When a silver-for-hafnium substitution in hafnium zirconate (space group Pc) (net magnetization 0 μB (q = -1), 1 μB (q = -2)) is calculated with HSE06 (remark: the host also self-traps holes; such values missed their lab check), the emission FWHM at 0 K for hole capture in charge state -2 is 0.51 eV.

We ran transition-state theory on RPBE//r2SCAN+rVV10 on the reaction O-H* + O-Ta(OEt)4* → (O)2Ta(OEt)3* + EtOH (later ligand exchange; following O-H* + Ta(OEt)5 → O-Ta(OEt)4* + EtOH; the grafted Ta is bonded to one O and one OH of the surface) on OH-terminated amorphous SiO2 (4.1 OH nm⁻²) (in-plane supercell area of 1.45 nm²) (remark: r2SCAN+rVV10 missed its lab check on barriers; one patch of a glass that a learned potential made) and found that its log_10 of the elementary rate constant k in s⁻¹ for passage over the barrier at T = 100 °C is 6.0, its log_10 of the elementary rate constant k in s⁻¹ for passage over the barrier at T = 200 °C is 7.5, its log_10 of the elementary rate constant k in s⁻¹ for passage over the barrier at T = 300 °C is 8.5 and its log_10 of the elementary rate constant k in s⁻¹ for passage over the barrier at T = 400 °C is 9.2.

We ran r2SCAN with HSE06 band edges on a bismuth-for-tantalum substitution in anosovite-type tritantalum pentanitride (4c site, 6 N neighbors at an average distance of 2.08 Å, Δμ_Bi = 0 eV and Δμ_Ta = -1.68 eV relative to the pure elements) (remark: not checked against measurements) and found that its defect formation energy at the valence band maximum (q = +4) is 3.95 eV, its defect formation energy at the valence band maximum (q = +3) is 5.07 eV, its defect formation energy at the valence band maximum (q = 0) is 5.88 eV, its defect formation energy at the valence band maximum (q = -1) is 7.28 eV, its defect formation energy at the valence band maximum (q = -2) is 8.53 eV and its ΔHf (EF = E_VBM + Eg/2) is 5.88 eV.

We ran DD-PBE0 on HSE06 geometries on the magnesium-cadmium pair (Mg_Ga–Cd_Ga) in gallium(III) nitride (q = 0, S = 1, approx. Cs point group) and found that its total cadmium spin population is 0.08 electrons, its total gallium spin population is -0.05 electrons, its total magnesium spin population is 0.00 electrons and its total nitrogen spin population is 1.97 electrons.

We ran r2SCAN-D4/SMD//B3LYP-D4 on the aqueous cleavage of the Si-Si bond of Si(SiH3)(OH)2-SiH3 (a cluster model of silicon) by HF (1 further explicit water, etchant at 1 mol/L, an alternative to the lowest path found, associative path) (remark: this method missed its lab check) and found that its ΔG‡(25 °C, largest rise from reactants or any earlier minimum) is 92.2 kJ/mol.

When interstitial osmium (Os_i) diffusion in orthorhombic nickel monosilicide (space group Pnma) (c > a > b) is calculated with r2SCAN, the Bader charge on Os at the saddle point is -2.13 e, the m_Os at the TS is 0 μB, the relaxation volume at the saddle point is 25.9 Å^3, the nearest osmium-silicon distance at the transition state is 2.24 Å and the nearest osmium-nickel distance at the transition state is 2.47 Å.

When wz-CdS (P6_3mc) with 2.78% In substitution on the Cd sublattice, 5.5×10²⁰ cm⁻³ (regular array of uncharged dopant atoms, r2SCAN+rVV10-optimized cell of the undoped host, spin-orbit effects omitted) is calculated with HSE06 on r2SCAN geometries (remark: this method missed its lab check), the computed bandgap shift of the undoped host with the same number of added electrons and a uniform compensating background is -0.070 eV, the upward shift of the absorption onset energy (pristine host, same electron density, uniform neutralising background) is 1.053 eV, the m*_opt (undoped host + jellium, same electron concentration) is 0.354 m_0 and the unscreened plasma energy ħω_p of the undoped host at the same electron density in jellium is 1.47 eV.

We ran rev-vdW-DF2 on substitutional Sc at a top-layer Si site of the Si-terminated NiSi2(111) surface (remark: this method missed its lab check on pure metals) and found that its reaction energy ΔE for host + Sc(s) → Sc-substituted host + Si(s) is -0.87 eV and its ΔE_seg (this site minus the equivalent site at 4.6 Å depth) is -0.22 eV.

We ran PBEsol on rescaled r2SCAN geometries on cleavage along the (001) plane of orthorhombic titanium digermanide (space group Fddd) (C54 phase, b < a < c, cleaved at the 2.19 Å interlayer spacing, both surfaces terminated by Ti and Ge) (remark: not checked against measurements) and found that its unrelaxed work of separation (both surfaces combined) is 3.64 J m-2 and its rigid-block cohesive strength estimated at the separation of maximum traction in r2SCAN is 29.0 GPa.

When a 4-atom Mn cluster on bare InP(110) (unreacted with the surface) is calculated with HSE06+D3(BJ)//r2SCAN+rVV10 (remark: the same calculation in r2SCAN+rVV10 missed its lab check; may include a change of the surface itself; an atom lies within the surface; rests on an intact structure that is metastable against reacting with the surface; its magnetic state differs between methods; the flat form isn't level), the energy of the heaped or upright form relative to the flat-lying form is -0.92 eV.

We ran RPBE on Bi/Hf(0001) (single adatom, B step, triangular microfacet) (remark: the program warned about an electronic state) and found that its energy change for attachment to the step from the lower terrace, relative to the terrace site is -0.445 eV.

We ran HSE06 on r2SCAN geometries on an O atom (bonded to 3 In; 2.83 Å from the defect) at interstitial H (charge -1; as a hydroxyl; nearest metals In at 2.5 Å, In at 2.6 Å, In at 2.8 Å, In at 2.9 Å and In at 3.0 Å) in a-In2O3 (remark: such values missed their lab check; a learned potential made the glass; it may ionize in a larger cell; metals trap two of the electrons, and in HSE06 such forms are almost never as stable as charge +1; includes a lasting rearrangement of the glass) and found that its nuclear quadrupole coupling constant C_Q of ¹⁷O is 4.05 MHz.

When ClF3 on Ge(100)-(2×1) where every dimer carries one OH on one atom and one H on the other, the OH always on the same side of the row (coverage 0.78 per nm², reacted: split into FCl (unbound) and 2 × F (on Ge), 2 Cl-F bonds opened) is calculated with rev-vdW-DF2//r2SCAN+rVV10 (remark: not checked against measurements; other products may be lower), the adsorption energy of the reacted state relative to the gas-phase molecule (negative if exothermic) is -4.76 eV.

We ran PBEsol ΔSCF on r2SCAN geometries on C on As's site next to Te on As's site in CuAu-I ordered InGaAs2 (space group P-4m2) (In and Ga in alternate (001) planes (the real alloy is mostly random), charge 0, atom: C with 2 Ga at 2.00 to 2.03 Å and 2 In at 2.26 Å, part of the defect) (remark: such values missed their lab check; one k-point can split like atoms by about 0.3 eV) and found that its C 1s XPS chemical shift vs. C on the As site (q = -1) is 0.22 eV.

We ran r2SCAN on one additional O atom incorporated in an amorphous Mo2C matrix (one structural model, energetically preferred site, distances to Mo: 2.05, 2.06, 2.10, 2.11 Å) (remark: a most stable site has a host atom moved to another place, and a lower one may have been missed; a learned potential made the glass) and found that its O net atomic charge (Bader partitioning) is -1.22 e, its rough estimate of the partial volume of oxygen is 6.9 Å^3 and its maximum host-atom displacement (C atom) is 2.93 Å.

We ran LDA on layered hexagonal phase of GaN with an indium cation fraction of 16.7%, constrained to stay flat (εxx = εyy = +2% referred to the wurtzite phase's (0001) plane, one SQS realization, Ga40In8N48) (remark: not checked against measurements) and found that its energy relative to the wz film is 458.4 meV per formula unit.

When an interstitial Rh in PSG, P/Si = 0.125 (q = -1, EF = Eg/2 above the VBM, average of the lowest-energy sites of all cells) is calculated with PBEsol on r2SCAN geometries (remark: not checked against measurements; the glass is a bond-switching model), the formation energy in the Rh-rich limit (bulk Rh reference) is 4.32 eV and the E_sol vs. isolated Rh atom is -2.35 eV.

When the aqueous equilibrium [As(H2PO4)(OH)2] + H3PO4 ⇌ [As(H2PO4)2(OH)] + H2O (ligand, in any protonation state: phosphate) is calculated with PBE0-D3(BJ)/SMD//B3LYP-D4 with 12 explicit outer waters (remark: not checked against measurements, and ωB97M-V/SMD's mean absolute error on binding constants is 2.5 log units), the decimal logarithm of the equilibrium constant K at 25 °C is -1.8.

When one Cl2 molecule in Si22C22O33H66 supercell representing low-k OSG (SiCOH) with one terminal methyl per Si (min.-energy site, 1 cell, d(center–nearest atom) = 2.2 Å in pristine glass, min. contact d(Cl···O) = 2.58 Å) is calculated with r2SCAN+rVV10 (remark: not checked against measurements; the glass is a bond-switching model; for the intact gas, which may also react with the glass), the gas insertion energy E_ins (w.r.t. the free gas, negative for binding) is -0.44 eV and the zero-point energy correction to the solution energy is 0.03 eV.

We ran HSE06 + one-dimensional multiphonon theory on the tungsten-silicon pair (W_Hf–Si_Hf) in m-hafnium dioxide (net magnetization 1 μB (q = +3), 0 μB (q = +2)) (remark: the same atoms are lower as another defect; the host also self-traps holes; the repulsion is overstated; such values missed their lab check badly, and real capture can be far faster) and found that its hole capture cross section by direct multiphonon emission at 300 K for the defect in charge state +2 is 1.2e-23 cm², its hole capture cross section by direct multiphonon emission at 450 K for the defect in charge state +2 is 5e-22 cm², its nonradiative hole capture coefficient at 300 K, direct multiphonon emission, for a centre initially in charge state +2 is 7.6e-17 cm³/s and its activation energy of the hole capture cross section near 300 K for charge state +2 is 0.27 eV.

We ran LAK on r2SCAN geometries on a Zn atom (bonded to 4 O at 1.91 to 2.40 Å) in amorphous Ga-Zn oxide (Ga:Zn = 1:5) (defect-free, quenched sample 5) (remark: such values missed their lab check; a learned potential made the glass) and found that its electric quadrupole interaction constant C_Q(⁶⁷Zn) is 44.9 MHz.

We ran HSE06 ΔSCF on r2SCAN geometries on a metal with a share of the trapped electrons at interstitial H (charge -1; with two electrons trapped on metals) in amorphous In-Ga-Zn oxide (In:Ga:Zn = 4:1:1) (remark: not checked against measurements; a learned potential made the glass; without the cell's charged background, about 0.2 eV higher per unit of positive charge; some sites may ionize in a larger cell; some sites aren't minima in HSE06; most sites include a lasting rearrangement of the glass; most sites are probably less stable than at charge +1) and found that its average In 3d binding energy shift for 46 sites occupied by In, with respect to the In average in the defect-free film is -0.32 eV, its lower end of the range of In 3d binding-energy shifts ΔEb at 46 In sites (zero at the In mean of the film without defects) is -1.06 eV, its In 3d core-level binding energy shift relative to the In average in the defect-free film (maximum over 46 sites where the atom is In) is 0.64 eV, its average In 3d binding energy shift of the 13 In atoms coordinated by 3 O, with respect to the In average in the defect-free film is -0.06 eV, its average In 3d binding energy shift of the 23 In atoms coordinated by 4 O, with respect to the In average in the defect-free film is -0.45 eV and its average In 3d binding energy shift of the 9 In atoms coordinated by 5 O, with respect to the In average in the defect-free film is -0.40 eV.

We ran TASK on the oxygen vacancy near the interface between Al2O3 and In-terminated InAs(001) (1.1 Å into the amorphous Al2O3 from interface 2, the lower cation-terminated (001) face of InAs against Al2O3, at a site bonded to 2 Al + 1 In) (remark: one site in one model; a metastable level in HSE06; not converged with the cell's size; the same calculation in HSE06 missed its lab check) and found that its trap energy ET − EV for the +1/0 transition, with respect to the InAs valence band is 0.42 eV.

We ran PBEsol ΔSCF on r2SCAN+rVV10 geometries on a C atom (bonded to 3 C and Ru) of intact adsorbed Ru(EtCp)2 on clean Mo(110) (surface concentration Γ = 0.89 nm⁻²) (remark: not checked against measurements; partly dissociated, with a bond stretched by over 18%) and found that its core-level C 1s binding-energy shift (relative to C bonded to 3 C and Ru in gaseous Ru(EtCp)2, after adding the adsorbate-free surface's work function) is -0.48 eV.

When Al(N(CH3)2)3 adsorbed on Al/Ni-terminated NiAl(110) precovered with 3.0 CH2CHCH2 per nm² (in-plane cell area 1.64 nm²) is calculated with rev-vdW-DF2 (remark: the layer rearranges into a higher form than its reference, and a lower one may exist), the nearest-neighbour Al_ads–Ni_surf distance is 2.38 Å, the shortest Al_ads–Al_surf distance is 2.87 Å, the nearest-neighbour N_ads–Al_surf distance is 2.05 Å, the d_max(Al-N) within the adsorbate is 2.00 Å and the d_max(C-N) within the adsorbate is 1.48 Å.

We ran HSE06 on the fluorine-platinum pair (F_i–Pt_Si) in elemental silicon (minimum-energy configuration at every charge state) and found that its change in defect formation energy at +1.5% volumetric strain under hydrostatic deformation, charge state 0 is -102 meV, its strain-induced change in formation energy of the defect in charge state 0, most favourable orientation, (001) biaxial strain of +2% is -333 meV and its formation enthalpy change of the defect in charge state 0 with uniaxial loading along [110] to +1% strain, preferred orientation is -141 meV.

When vacancy-mediated hafnium diffusion in orthorhombic zirconium disilicide (space group Cmcm) (Zr-site substitution with a V_Zr partner, c < a < b setting, rich conditions bounded by elemental references or zero vacancy formation energy, other phases neglected) is calculated with r2SCAN (remark: this method missed its lab check; diffusion in real samples may be far faster), the Q with thermal equilibrium vacancies (Zr-rich limit) is 8.41 eV and the Q with thermal equilibrium vacancies (Si-rich limit) is 6.83 eV.

When the reaction cyclo[C(CH2CH3)(SiI3)CHCHCHCH]* → (EtCp)* + SiI3* on Co/Si-terminated CoSi2(110) is calculated with rev-vdW-DF2 (remark: this method missed its lab check), the energy barrier for the surface reaction from the adsorbed initial state is 0.38 eV and the Ea,app (from the gas-phase reactant) is -0.84 eV.

When an ordered monolayer of the phosphonic acid C18H39O3P (R-PO(OH)2 → RPO3* + H2, R = octadecyl) on clean Ni(111) (packing density 3.85 molecules/nm², 1 per supercell) is calculated with r2SCAN+rVV10 on rev-vdW-DF2 geometries (remark: not checked against measurements), the reaction energy per molecule relative to the uncoated surface and gas-phase molecules (negative = favorable) is -2.30 eV and the bare-surface work function Φ0 is 5.01 eV.

When one Ne atom in LaAlO3 (amorphous) (at rest in the lowest-energy site of one cell, centered 2.5 Å from the nearest atom of the pristine glass, shortest contact Ne–O 2.64 Å) is calculated with r2SCAN+rVV10 (remark: a learned potential made the glass; a structure isn't fully relaxed; a lower site may be missing), the atoms-in-molecules (AIM) charge on neon is -0.05 e, the maximum displacement magnitude among the glass matrix atoms is 0.21 Å and the energy cost of deforming the glass is 0.07 eV.

When a Zn atom (neighbours O at 1.94, 2.00, 2.05, 2.19 and 2.25 Å; nearest metal Ga at 2.75 Å; 4.49 Å from the defect) at an O vacancy (charge +1; the missing O was bonded to 2 Ga and 1 Zn; nearest metals Zn at 1.4 Å, Ga at 2.1 Å, Ga at 2.5 Å, Ga at 2.7 Å and Ga at 3.3 Å) in non-crystalline Ga-Zn oxide of metal composition Ga:Zn = 1:2 is calculated with r2SCAN (remark: a learned potential made the glass; this form is never the stable one in HSE06), the spin-up minus spin-down s-electron count in the atomic PAW sphere is 0.003 electrons, the p-orbital spin population in the atom's PAW sphere is 0.002 electrons and the d-projected spin population within the atomic PAW sphere is 0.001 electrons.

We ran PBEsol on perovskite BaZrO3 with 2 Sn for Zr in 8 formula units (one quasi-random cell, stress-free, space group Cmcm) (remark: not checked against measurements; its symmetry isn't settled) and found that its minimum Γ-point optical phonon wavenumber (40-atom cell, without LO/TO splitting) is 28 cm-1 and its highest long-wavelength optical phonon frequency (40-atom cell, no longitudinal-transverse splitting) is 790 cm-1.